First-principles data

Au3AgIn3Bi2 (space group C2221), on the lattice of Au3AgIn3Sb2
functional: r2SCAN meta-GGA
mean distance to the closest neighbouring atom: 2.801 Å